r2SCAN+rVV10 run on H-Ge(110) surface with each top Ge atom singly terminated, etch step (*Ge)(*GeH)2Ge• + CHF3(g) → (*Ge)(*GeH)2GeF + CHF2(g) (the dangling bond taking F from CHF3), A_cell = 1.36 nm² finished: Ge-F distance at the transition state (a bond that the reaction forms) = 2.05 Å, fluorine–carbon separation in the transition state for the bond that breaks = 1.82 Å, lower limit on the imaginary-mode frequency νi at the saddle point = 599 cm⁻¹